DD-RSH-CAM predicts that an Ir-on-Ta substitution in B-tantala has a zero phonon line (electron capture at charge 0) of 2.84 eV, a relaxation energy (electron capture at charge 0) of 1.09 eV, a mean phonon energy (electron capture at charge 0) of 83 meV, a lower bound on the Huang Rhys factor (electron capture at charge 0) of 13.2, a classical barrier to nonradiative capture (electron capture at charge 0) of 0.71 eV and an emission peak if radiative (electron capture at charge 0) of 1.76 eV.

r²SCAN with spin–orbit coupling predicts that Li2AgAl in F-43m (remark: not checked against measurements) has a product ρλ of resistivity and mean free path (constant mean free path) of 8.91 ×10⁻¹⁶ Ω m².

rev-vdW-DF2 gives free-standing 2H-MoS2 monolayer with an adsorbed Br atom a most stable charge with Fermi level in mid gap of 0.00 e.

hybrid DFT (HSE06) gives a single O2 molecule in an interstitial position in low-density (5.24 g/cm³) amorphous InGaZnO4 (Fermi level at the conduction band minimum, against O2 gas) (remark: a learned potential made the glass; not checked against measurements, and a related check on crystals missed; without dispersion) a standard deviation over sites beside voids of the formation energy (charge 0) of 0.12 eV, a standard deviation over sites beside voids of the formation energy (charge -1) of 0.30 eV and a standard deviation over sites beside voids of the formation energy (charge -2) of 0.39 eV.

PBEsol (partly with r²SCAN force constants) + T-matrix and Boltzmann transport gives a C-on-Mg substitution in rock-salt magnesium oxide (charge +2, C relaxed off the site, no free-carrier scattering) (remark: the same calculation in r2SCAN missed its lab check on dopants that give free carriers; the defect's scattering is probably a little low) a threshold defect concentration (lowering the lattice thermal conductivity at 300 K by 10%) of 1.7e+19 cm⁻³ and a threshold defect concentration (lowering the lattice thermal conductivity at 300 K by 50%) of 2.3e+20 cm⁻³.

detailed balance with unit sticking on r²SCAN+rVV10//rev-vdW-DF2 predicts that CH3CH2C(O)CHCHCCH on Mo(110) (remark: the same calculation in rev-vdW-DF2 missed its lab check on binding energies) has a log10 of the desorption rate constant in s⁻¹ (200 °C) of -51.5, a log10 of the desorption rate constant in s⁻¹ (300 °C) of -38.8 and a log10 of the desorption rate constant in s⁻¹ (400 °C) of -30.0.

ωB97M-V//ωB97X-D3(BJ) gives the gas-phase dissociative ionization e⁻ + GaMe2(iBu) → GaMe2 + iBu⁺ (rearranged) + 2 e⁻ (remark: not checked against measurements) a thermochemical threshold energy at 0 K of 9.45 eV.

DFT (r2SCAN) predicts that the V_Al–C complex in cobalt aluminide in Pm-3m (C next to 4 Co and 1 Al) (remark: run without spin, though r2SCAN would give the crystal moments; rough, from a coarse k-mesh) has a relaxation volume of -1.1 Å³.

CCSD(T) with measured sublimation enthalpies and rev-vdW-DF2's formation energy of the solid gives the reaction 3 Ir(CH2CHCH2)3(g) + 5 SiH4(g) → Ir3Si5(s) + 9 CH3CHCH2(g) + 11/2 H2(g) a reaction enthalpy at 298 K of -11.62 eV.

hybrid DFT (HSE06) predicts that an amorphous Al2O3/amorphous InGaZnO4 heterostructure (interface 2) (remark: one small model of the interface; this method missed its lab check) has a valence band offset (VBM of amorphous InGaZnO4 less that of amorphous Al2O3) of -0.13 eV and a conduction band offset (CBM of amorphous Al2O3 less that of amorphous InGaZnO4) of 2.95 eV.

DFT (r2SCAN) gives interstitial H in amorphous In-Ga-Zn-O with an In:Ga:Zn atomic ratio of 2:1:2 (charge +1, as a hydroxyl whose O is bonded to Ga at 1.83 Å, In at 2.17 Å, with the next O 1.49 Å from H) (remark: a learned potential made the glass; this method's wavenumbers just missed their lab check) a harmonic O-H stretch wavenumber of 2331 cm-1, a O-H bond length of 1.039 Å and a Bader charge of H of 0.65 e.

transition-state theory on ωB97M-V//r²SCAN+rVV10 gives the reaction O-H* + Ru(chd)(CO)3 → O-Ru(CO)3(chd·H)* (Ru(chd)(CO)3 = tricarbonyl(1,3-cyclohexadiene)ruthenium) at a full inhibitor layer of (dimethylamino)trimethylsilane (bound by SiMe3(NMe2) + H* → SiC3H9* + C2H7N; 2.8 per nm²), less one molecule per cell, on amorphous SiO2 surface bearing 4.1 OH groups per nm² (1.45 nm² cell, gas at 10 Pa) (remark: not checked against measurements; one patch of a glass that a learned potential made; the product can fall back, so it assumes a further step that takes 1 s; the slab has a lower form; with estimated vibrations) a log10 of the net rate per site in s⁻¹, ignoring competing reactions (150 °C) of -15.4, a log10 of the net rate per site in s⁻¹, ignoring competing reactions (250 °C) of -14.5 and a log10 of the net rate per site in s⁻¹, ignoring competing reactions (350 °C) of -14.6.